DFT results

Task: estimate the PBEsol result for ordered In0.6Al0.4P0.6As0.4 (space group Imm2, orthorhombic) (+1% biaxial strain in the (001) plane).
Answer: theoretical band gap 0.77 eV

Task: estimate the HSEsol result for magnesium yttrium silicide (Mg2YSi2) (space group P4/mmm, tetragonal) (+1.6% biaxial strain in the (001) plane).
Answer: theoretical band gap 0.00 eV

Q: What does PBEsol give for MgSn3Se2Te2 (space group R3m, rhombohedral) (on the lattice of Pb3MgSe2Te2) (remark: doubtful: the gap is so narrow that the bands may be crossed or inverted)?
A: The theoretical band gap is 0.11 eV.

Task: estimate the PBEsol result for beta-lithium antimonide (+2% biaxial strain in the (001) plane).
Answer: theoretical band gap 0.58 eV
In experiments on unstrained Li3Sb (β, Fm-3m), the band gap is 1.25 eV.